A (010)-oriented surface of TaAu5 [Amm2] (thickness t = 5.6 Å) was studied in PBEsol (remark: doubtful: the cells may differ in a second way, such as a distortion that only some of them made, so their differences needn't come from the stated change), where its surface energy equals 1.15 J/m2.
The (001) surface of RbTiSe2 [C2/c] (11.0 Å film) was studied in HSE03 (remark: doubtful: it includes the strain energy of another functional's geometry), where its surface energy equals 0.57 J/m2.
Within mBEEF, a (010)-oriented surface of CoPS [Pmn2_1] (thickness t = 17.5 Å) (remark: doubtful: it includes the strain energy of another functional's geometry) is found to have a surface energy of 1.49 J/m2.
Within WC, a (001)-oriented surface of MgRuO4 [P2_1/c] (thickness t = 7.5 Å) (remark: doubtful: it includes the strain energy of another functional's geometry) is found to have a surface energy of 1.26 J/m2.
The (100) surface of Ca2Pd6Sb [C2/m] (19.0 Å film) was studied in rev-vdW-DF2 (remark: doubtful: it includes the strain energy of another functional's geometry), where its surface energy equals 1.27 J/m2.
Within r2SCAN, the (100) surface of KNaCdSnS4 [I-4] (17.4 Å film) is found to have a surface energy of 0.35 J/m2.
Within PBEsol, a (100)-oriented surface of PdZrAs2 [P4/nmm] (thickness t = 13.5 Å) is found to have a surface energy of 1.43 J/m2.
The (001) surface of PdAg2 [Pnma] (18.1 Å film) was studied in LDA (remark: doubtful: it includes the strain energy of another functional's geometry), where its surface energy equals 1.43 J/m2.
Within HSE06, the (110) surface of Sc5SiS4 [I4/m] (5.8 Å film) (remark: doubtful: it includes the strain energy of another functional's geometry) is found to have a surface energy of 0.85 J/m2.
Within EAM (force field), a (100)-oriented surface of AgCu7 [I4/mmm] (thickness t = 3.7 Å) is found to have a surface energy of 1.27 J/m2.
A (10-11)-oriented surface of LaZn2As2 [P-3m1] (thickness t = 9.7 Å) was studied in HSEsol (remark: doubtful: it includes the strain energy of another functional's geometry), where its surface energy equals 0.56 J/m2.
Within r2SCAN, a (010)-oriented surface of Rb2AgCl7 [C2/m] (thickness t = 10.3 Å) is found to have a surface energy of 0.15 J/m2.
A (11-20)-oriented surface of KN3 [R-3m] (thickness t = 4.1 Å) was studied in optB88-vdW, where its surface energy equals 0.27 J/m2.
A (10-11)-oriented surface of Ti2PdCu2Zn2 [R-3m] (thickness t = 3.6 Å) was studied in HISS (remark: doubtful: it includes the strain energy of another functional's geometry), where its surface energy equals 1.51 J/m2.
Within PET-OMat-S (machine-learned potential), a (11-20)-oriented surface of Li2Ba2PSb [P-6m2] (thickness t = 9.4 Å) is found to have a surface energy of 0.54 J/m2.
A (110)-oriented surface of Nb4VC5 [C2/m] (thickness t = 5.9 Å) was studied in PBEsol, where its surface energy equals 3.43 J/m2.